crystal & space group & case & theory & result \\
\hline
GaO & Pbca & gap: G0W0, wavelength: 589, thickness: 500 & r2SCAN with independent particles and G0W0's gap, at 589 nm & refractive index at 589 nm, if that lies below the direct gap 1.98; birefringence at 589 nm, if that lies below the direct gap 0.140 \\
Li$_8$Cr$_3$Si$_6$F$_6$ & I4/mmm & - & r²SCAN & density 3.43 g/cm³; energy above competing phases 72 meV/atom; cohesive energy 4.16 eV/atom; states at Fermi level 0.11 per eV per atom \\